DFT results

crystal, symmetry, functional, energy of mixing from Al2O3 and Ga2O3 in the C2/m structure [meV/atom]
ordered Al₁.₅Ga₀.₅O₃, "Cm, No. 8", MACE-MPA-0 (machine-learned potential), 2.762